Computed values

hydroxylated (-111) surface of monoclinic HfO2 with 2.3 terminal OH/nm² and 2.3 bridging OH/nm², band of the O-H stretch of hydrogen-bonded OH bonded to two Hf (2 modes per cell) at the reacting site before the step O-H* + MoOCl4 → O-MoOCl3* + HCl, 1.3 nm² supercell by PBEsol (remark: not checked against measurements; other bonds also changed, which the equation doesn't show) => IR intensity per cell with the field normal to the surface 93 km/mol
amorphous SiO2 with 4.1 OH per nm², band of the symmetric C-H stretch of CH2 bonded to C and N (2 modes per cell) at the reacting site before the step O-H* + (O)2Hf(NEtMe)2* → (O)3Hf(NEtMe)* + HNEtMe (earlier: Hf(NEtMe)4 binds at O-H and loses NEtMe as HNEtMe, then the grafted group loses NEtMe as HNEtMe to another O-H), 1.5 nm² cell by r²SCAN+rVV10 (remark: not checked against measurements; one small patch, and a learned potential made the glass) => IR intensity per cell with the field normal to the surface 50 km/mol